crystal  symmetry  system  theory  theoretical band gap [eV]
SnSiGe2O8  P-1  +0.5% biaxial strain in the (001) plane  GW (G0W0 from PBE)  3.9
PbGe5  #4  +2% biaxial strain in the (001) plane, other dimensions held  DFT (LDA)  0.0